Within r²SCAN with HSE06 band edges, a zinc-on-magnesium antisite in MgO2Zn (space group R-3m) is found to have a number of unpaired electrons in the +1 charge state of 1 and a number of unpaired electrons in the 0 charge state of 0.00.
A defect pair of a calcium vacancy and a fluorine self-interstitial in CaF2 (calcium fluoride) (space group Fm-3m) was studied in DFT (r2SCAN), where its binding energy for (V_Ca-F_i)⁻¹ from V_Ca⁻¹ + F_i⁰ (energy released on pairing) equals 0.83 eV and its binding energy for (V_Ca-F_i)⁻² from V_Ca⁻² + F_i⁰ (energy released on pairing) equals 0.42 eV.